DFT results

| Crystal | Symmetry | System | Functional | Remark | Result |
|---|---|---|---|---|---|
| ZrO2 (polar orthorhombic Pca2₁) doped with Sc on 6.25% of the cation sublattice and charge-balanced by vacancies on 1.56% of O sites | - | (001)-oriented film at -2% epitaxial strain, biaxial, one Zr30Sc2O63 special quasirandom structure, uniform switching through the Pbcm phase, oxygen ions passing through the cation planes | r²SCAN+rVV10 | - | mean anion displacement relative to the cations 0.698 Å; effective anion charge averaged over the switching path -1.95 e |
| one Zn atom on free-standing monolayer 1H-MoS2 with Nb in place of one Mo | - | where it lands, in a periodic sheet of 81 atoms | r²SCAN+rVV10 | - | E_HOMO vs. vacuum level on the side with the atom -5.64 eV; lowest unoccupied level relative to vacuum on the atom side -4.59 eV |
| unsupported 8-cation-layer HfO2 (112) slab cleaved from the tetragonal P42/nmc phase | - | Miller indices refer to a 3.6 × 3.6 × 5.2 Å cell, 2 O per 36 Å² cell on each surface replaced by 2 F each | r²SCAN+rVV10 | not checked against measurements; it may have no barrier to the lower form; only metastable | effective co-ordination number of cation layer 7, counting inwards from the face whose vacuum level is higher 6.6; effective co-ordination number of cation layer 8, counting inwards from the face whose vacuum level is higher 5.3 |
| (0001) surface of ruthenium with every fcc hollow occupied by one hydrogen atom | - | surface Ru atom (bonded to 2 H and 9 Ru; level with the adsorbate-free surface's top heavy atom; one of 3 alike) beside reacted Ti(NMe2)4 (turned into C8H25N4Ti (with H from the slab, with no bond to the surface)), at a coverage of 0.99/nm² | RPBE ΔSCF on r²SCAN+rVV10 geometries | its lab check passed, but had no case like this; other products may be lower | Ru 3d5/2 core-level binding energy relative to EF (calibrated against one experimental peak) 279.73 eV; ΔBE(Ru 3d5/2) vs. the substrate peak -0.27 eV |
| gas-phase reaction Ga(OtBu)3 → Ga(OH)(OtBu)2 + Me2C=CH2 | - | - | r²SCAN-D4//PBE0-D3(BJ) | not checked against measurements | ΔH‡_298K for a single step 219.1 kJ mol⁻¹ |
| methylated amorphous SiO2 as a model for SiOCH, with 2.8 Si–CH3 nm⁻² and 1.4 OH nm⁻² | - | reaction O-H* + Ir(acac)3 → O-Ir(acac)2* + Hacac (Ir(acac)3 = tris(acetylacetonato)iridium) at a full inhibitor layer of (dimethylamino)trimethylsilane (bound by SiMe3(NMe2) + H* → SiC3H9* + C2H7N; 0.7 per nm²), simulation cell cross-section 1.45 nm² | ωB97M-V//r²SCAN+rVV10 | not checked against measurements; crowded by its periodic images; one patch of a glass that a learned potential made; the slab may have a lower form | ΔE‡ (from the adsorbed state) 2.41 eV |
| the reaction Si2H6* → 2 SiH3* on Cu(111) | - | - | harmonic transition-state theory on RPBE//rev-vdW-DF2 | an adsorbate has partly split; it probably has a faster way to split | log10 of the forward rate constant in s⁻¹ at 200 °C 12.4; log10 of the forward rate constant in s⁻¹ at 300 °C 12.5; log10 of the forward rate constant in s⁻¹ at 400 °C 12.6 |
| MoP | P-6m2, no. 187 | unsupported (0001) film with a thickness of 0.8 nm, made, 5-atomic-layer slab, Mo termination on both surfaces, ordered Cl overlayer adsorbed on the upper one at a coverage of 5.5 atoms/nm², 300 K, current ∥ [11-20] | DFT (r2SCAN) | not checked against measurements; the adsorbed atoms are so close that they probably repel and overlap | G_ball/W (ΔEF = -0.2 eV) 8.14 G₀/nm; G_ball/W (ΔEF = -0.1 eV) 7.59 G₀/nm; G_ball/W (ΔEF = +0.1 eV) 4.74 G₀/nm; G_ball/W (ΔEF = +0.2 eV) 4.57 G₀/nm |